formula, case, theory, remark, result
amorphous In-Ga-Zn oxide (In:Ga:Zn = 1:1:2), "O atom (neighbours Ga at 1.80 Å (which has 4 O), Zn at 1.87 Å (4 O), In at 2.14 Å (6 O)), defect-free, quenched sample 4, 1 eV broadening, energy scale calibrated to ZnO's measured peak", LAK with a full core hole on r²SCAN geometries, such values missed their lab check; a learned potential made the glass, onset of the O K-edge absorption (where the cross-section reaches 0.25 Mb) 532.17 eV; centroid of the O K-edge absorption (over 528 to 548 eV) 538.54 eV; peak energy of the O K-edge absorption (1st of 4 peaks) 534.5 eV; peak energy of the O K-edge absorption (2nd of 4 peaks) 537.8 eV; peak energy of the O K-edge absorption (3rd of 4 peaks) 539.6 eV; peak energy of the O K-edge absorption (4th of 4 peaks) 543.6 eV
amorphous InGaZnO_x (In/Ga/Zn molar ratio 3/1/1), "mean spectrum of 8 random O atoms, sample 4, generated by quenching, no defect introduced, smeared by 1 eV, energy axis anchored to the peak position measured for ZnO", r²SCAN with a full core hole, such values missed their lab check; a learned potential made the glass, onset of the O K-edge absorption (where the cross-section reaches 0.25 Mb) 531.77 eV; centroid of the O K-edge absorption (over 528 to 548 eV) 538.40 eV; peak energy of the O K-edge absorption (1st of 2 peaks) 533.7 eV; peak energy of the O K-edge absorption (2nd of 2 peaks) 537.2 eV